Au2 Ga1 Zn3 (space group Pmc2_1, orthorhombic) by r2SCAN => ω_p 5.84 eV, RMS Fermi velocity 8.96 ×10⁵ m/s, resistivity–mean free path product (ρλ) 13.8 ×10⁻¹⁶ Ω m², ħω_p,min 5.18 eV, Drude plasma energy (maximum over directions) 6.43 eV, ρ × λ (best axis) 11.6 ×10⁻¹⁶ Ω m²
cubic potassium cadmium fluoride (space group Pm-3m, cubic) by r2SCAN => average QTAIM charge of K 0.92 e, average QTAIM charge of Cd 1.49 e, average QTAIM charge of F -0.80 e
As1 Mn1 Ru1 (space group Pnma, orthorhombic) by r2SCAN => Mn 3d partial density of states at the Fermi level per eV per Mn atom 0.099, Ru 4d partial density of states at the Fermi level per eV per Ru atom 0.17, As 4s partial density of states at the Fermi level per eV per As atom 0.009, As 4p partial density of states at the Fermi level per eV per As atom 0.057
Dy3 Li4 Sc1 Se8 (space group R-3m, rhombohedral) by r2SCAN => ΔE_hull 7 meV per atom, density 5.50 g cm⁻³
SrMg2(PO4)2 (space group P-3) by r2SCAN => theoretical E_g^dir 5.54 eV
La2RhIr3Ga4 (space group P-4m2) by r2SCAN => average interband ε₂ between 800 and 2500 nm 35
C15H17AgN2O2S (space group P-1, triclinic) by r2SCAN+rVV10 => volume 9.6 Å³ per atom
Br8 Cu2 Hf1 Tl1 (space group P-1, triclinic) by HSE06 => maximum absolute local magnetic moment on Cu (atomic-sphere integration) 0.30 μ_B
Ga2 Sc1 Ti1 (space group P4/mmm, tetragonal) by r2SCAN => bulk modulus 102 GPa
Ag1 Ge1 Mn2 Te4 (space group I-42m, tetragonal) by r2SCAN+rVV10 => theoretical band gap with SOC 0.00 eV
Hf1 Pd4 Sc1 Si2 (space group Amm2, orthorhombic) by r2SCAN => DOS at E_F with SOC 0.39 per eV per atom
Bi2 Mg1 O6 Sn1 (space group P2_1/c, monoclinic) by r2SCAN => effective mass of electrons at an angle of 16° to the crystallographic c axis 0.43 mₑ, effective mass of electrons at an angle of 16° to the normal of the (100) plane 0.88 mₑ, electron effective mass along the b axis 2.0 mₑ
Co1 Mn1 O6 Ru1 (space group P4_2nm, tetragonal) by HSE06 => theoretical E_g^dir 0.82 eV
Al9 Ca2 Pd3 (space group C2/c, monoclinic) by r2SCAN => Ca-site V_zz -0.13 ×10²¹ V/m², asymmetry parameter of the electric field gradient at Ca 0.89, Ca quadrupolar coupling constant C_Q (absolute value) 0.123 MHz, position of the highest-frequency peak in the calcium NQR spectrum 0.024 MHz
K5H4Br (space group R-3m) by r2SCAN+rVV10 shifted to the HSE06 gap => direct optical absorption onset E_onset at 1 μm⁻¹ 4.67 eV, theoretical absorption edge offset above E_g 0.04 eV, direct optical absorption onset E_onset at 10 μm⁻¹ 4.72 eV, linear absorption coefficient (direct transitions, 589 nm) 0.00 per μm, theoretical maximum power conversion efficiency of a 0.5 μm thick solar cell from direct absorption 0.0 %
Ba1 Br6 Ca1 Sn1 (space group P4_2nm, tetragonal) by r2SCAN+rVV10 => formation enthalpy -1.81 eV atom⁻¹
Cs3 S6 Sc2 U1 (space group C2/m, monoclinic) by r2SCAN+rVV10 => DOS at E_F with SOC 0.18 per eV per atom
C9H12CuN4O6 (space group P-1) by r2SCAN+rVV10 => formation enthalpy -0.45 eV atom⁻¹
Mg1 Ni5 P3 (space group Cmcm, orthorhombic) by r2SCAN => imaginary dielectric function ε_2 (interband only) at 3 eV 9.5, imaginary dielectric function ε_2 (interband only) at 5 eV 6.9
O8 P1 Rb1 Sb2 (space group C2/c, monoclinic) by HSE06 => theoretical E_g^dir 4.40 eV, theoretical band gap with SOC 4.33 eV, theoretical direct band gap with SOC 4.41 eV
vanadium ditelluride (space group C2/m, monoclinic) by r2SCAN+rVV10 => average atomic basin volume of vanadium from Bader analysis 11.5 Å3, average atomic basin volume of tellurium from Bader analysis 33.1 Å3
H2 I1 N3 Sr6 (space group P-3m1, trigonal) by r2SCAN => I quadrupolar coupling constant C_Q (absolute value) 379 MHz, position of the highest-frequency peak in the iodine NQR spectrum 114 MHz
Cs2 Sn1 Te6 Th2 (space group C2/m, monoclinic) by r2SCAN+rVV10 => theoretical direct band gap with SOC 1.96 eV
Ca1 Sn2 Zn2 (space group C2/m, monoclinic) by r2SCAN => volume-normalized absorption cross section of a small nanosphere in water (400–700 nm) 8.9 μm²/μm³, volume-normalized absorption cross section of a small nanosphere in water (700–1350 nm) 2.2 μm²/μm³